Simulation summary

low-density a-InGaZnO$_{4}$ (ρ = 4.75 g/cm³), O atom (bonded to 3 In and 1 Zn; 4.00 Å from the defect) at an O vacancy holding one H (charge +1; as H on metal; the missing O was bonded to 2 In and 1 Ga; nearest metals Ga at 1.7 Å, In at 2.0 Å, In at 2.4 Å, Ga at 3.3 Å and Zn at 3.8 Å)
functional: r²SCAN
remark: not checked against measurements; a learned potential made the glass; without the cell's charged background, about 0.2 eV higher per unit of positive charge; with the core hole its sign may differ
initial-state O 1s core-level binding energy shift relative to the O average in the defect-free film: 0.24 eV
initial-state O 1s core-level shift (CLS) from the same atom's binding energy in the pristine structure: 0.24 eV